Task: estimate the DFT (r2SCAN) result for P diffusion in the Σ9 symmetric tilt grain boundary of fcc Rh with (221) boundary plane and [1-10] tilt axis (remark: this method missed its lab check; may depend on the cell's width).
Answer: activation energy in the easiest direction minus the bulk's -1.31 eV and activation energy in the easiest direction minus the bulk's, plus the segregation energy -3.06 eV

Q: What does DFT (PBEsol) give for Ti diffusion along the Σ11 (113)[1-10] symmetric tilt grain boundary in fcc Al (remark: the same calculation in r2SCAN missed its lab check; may depend on the cell's width)?
A: The activation energy in the easiest direction minus the bulk's is -0.52 eV and the activation energy in the easiest direction minus the bulk's, plus the segregation energy is -0.58 eV.

Q: What does DFT (r2SCAN) give for interfacial diffusion of Re at the Rh(111)/α-Al2O3(0001) coincidence interface with Al termination (matched at 3:1 surface cells, rotated by 30°, Al2O3 strained by -2.2% and -2.2%) (remark: this method missed its lab check; an idealized interface; not relaxed in its magnetic state; the cell's two interfaces act on each other across the thin layer)?
A: The activation energy in the easiest direction minus the bulk's is -0.67 eV and the activation energy in the easiest direction minus the bulk's, plus the segregation energy is -0.92 eV.

Q: What does RPBE give for oxygen diffusing along a symmetric Σ3 (112)[1-10] tilt grain boundary in BCC molybdenum (remark: the same calculation in r2SCAN missed its lab check; the path in the bulk is nearly flat, and its top is unsure)?
A: The activation energy in the easiest direction minus the bulk's is 0.74 eV and the activation energy in the easiest direction minus the bulk's, plus the segregation energy is -0.63 eV.

Task: estimate the DFT (PBEsol) result for Al diffusion along the coincidence interface of Ru(0001) with Si-terminated 3C-SiC(111) (matched at 4:3 surface cells, rotated by 30°, SiC strained by 1.4% and 1.4%) (remark: the same calculation in r2SCAN missed its lab check; an idealized interface; metastable, as the host can rebuild around the defect).
Answer: activation energy in the easiest direction minus the bulk's -1.16 eV and activation energy in the easiest direction minus the bulk's, plus the segregation energy -1.75 eV

Q: What does RPBE give for F diffusion along the coincidence interface of Ir(111) with Ta-terminated WC-type TaN(0001) (matched at 16:13 surface cells, rotated by 13.9°, TaN strained by 2.7% and 2.7%) (remark: the same calculation in r2SCAN missed its lab check; an idealized interface; metastable, as the host can rebuild around the defect)?
A: The activation energy in the easiest direction minus the bulk's is 0.65 eV and the activation energy in the easiest direction minus the bulk's, plus the segregation energy is -3.18 eV.

Q: What does RPBE give for Pd diffusing along the Cu(111)/TiN(111) CSL interface (Ti termination) (matched at 4:3 surface cells, rotated by 30°, TiN strained by -2.4% and -2.4%) (remark: the same calculation in r2SCAN missed its lab check; an idealized interface; may depend on the cell's width)?
A: The activation energy in the easiest direction minus the bulk's is -0.42 eV and the activation energy in the easiest direction minus the bulk's, plus the segregation energy is -0.68 eV.